First-principles data

We ran rVV10 on InGaS2 [R3m] and found that its harmonic average of the effective mass of holes over crystal directions is 0.262 m_0.